Simulation summary

formula & symmetry & experiment & theory & remark & result \\
\hline
PtS (platinum sulfide) & R3m & PtS (P42/mmc): formation enthalpy = -20.18 kcal/mol (298 K) & SevenNet-0 (machine-learned potential) & - & formation energy -0.21 eV per atom \\
Sc$_{2}$TiGeO$_{7}$ & Cm & - & LDA & doubtful & hole mass (harmonic mean over directions) 3.761 m_e \\